Simulation summary

rhombohedral potassium germanium iodide (KGeI3) (space group #160) was studied in DFT (r2SCAN), where its me* equals 0.36 m₀.
monoclinic In2GaAl2P5 (space group #8) was studied in PBE+D3(BJ) (remark: doubtful), where its me* equals 0.41 m₀.
Within DFT-PBEsol, rhombohedral TiSiC2 (space group #160) (remark: doubtful) is found to have a me* of 0.78 m₀.
hexagonal silicon carbide (SiC) (space group #187) (+2.4% biaxial strain in the (0001) plane) was studied in r2SCAN+rVV10, where its me* equals 0.40 m₀. Measurements on unstrained SiC (α, P63mc) find an electron mass of 0.6 m_e (averaged effective mass).
monoclinic BeCd4Zn3Te8 (space group #6) was studied in DFT (LDA), where its me* equals 0.09 m₀.
tetragonal magnesium tantalate (MgTa2O6) (space group #113) was studied in RPBE, where its me* equals 1.32 m₀.
Al8P3As5 (space group Amm2) was studied in SCAN, where its me* equals 0.31 m₀.
orthorhombic GaAlB2N4 (space group #38) was studied in DFT (LDA), where its me* equals 0.48 m₀.
Within WC, a two-dimensional (2D) nanosheet of PbHgSe2 (-0.75% biaxial strain in its plane) is found to have a me* of 0.05 m₀.
Rb3Ge3Br2ClI6 (space group Cm) (-1.5% biaxial strain in the (001) plane) was studied in DFT-PBE, where its me* equals 0.09 m₀.
β-silicon nitride (at 15 GPa) was studied in DFT-PBEsol, where its me* equals 0.49 m₀. Experiment gives Si3N4 (amorphous) an electron mass of 0.5 m_e (film, approximate value).
Within DFT-PBEsol, CsRb5Au2Ge8 (space group Pmm2) (-0.8% biaxial strain in the (001) plane) is found to have a me* of 0.62 m₀.